Computed values

We ran rev-vdW-DF2 on N2H4 adsorbed on bare Mo(110) (coverage 0.89 per nm², intact) and found that its shortest bond from adsorbate N to surface Mo is 2.29 Å.